Calculated properties

C10H6Tl2F4N4 (space group C2/m), at 3 GPa
functional: PBEsol+D3(BJ)
CBM effective mass: 1.52 mₑ